{"formula": "La2MgGa", "sg": "P4/mmm", "xc": "r2SCAN", "ε″ (interband, 0.5 eV)": 26, "ε″ (interband, 0.75 eV)": 18, "ε″ (interband, 1 eV)": 36, "ε″ (interband, 1.25 eV)": 42, "ε″ (interband, 1.5 eV)": 34, "ε″ (interband, 2 eV)": 23}
{"formula": "Y7Ir3", "sg": "P63mc", "xc": "r2SCAN", "CIELAB lightness L*": 74, "CIELAB a* (+ red, − green)": 6, "b*": -2, "colour coordinate C* (CIELAB)": 6}
{"formula": "Ag2ZnSiO4", "sg": "I-4", "xc": "r2SCAN", "density of states effective mass for electrons [m_0]": 0.33, "N_C (300 K) [per cm³]": 4.8e+18, "energy offset of the second conduction band from the first [eV]": 4.99, "m_h [m_0]": 3.2, "hole DOS effective mass [m_0]": 9.3, "N_v at 300 K [per cm³]": 7.1e+20}
{"formula": "RaYAgSe3", "sg": "#63", "xc": "r2SCAN+rVV10", "energy above the ground-state hull [meV/atom]": 0.0, "E_coh [eV atom⁻¹]": 4.67, "theoretical density [g/cm³]": 6.62, "DFT+SOC formation energy [eV atom⁻¹]": -1.783}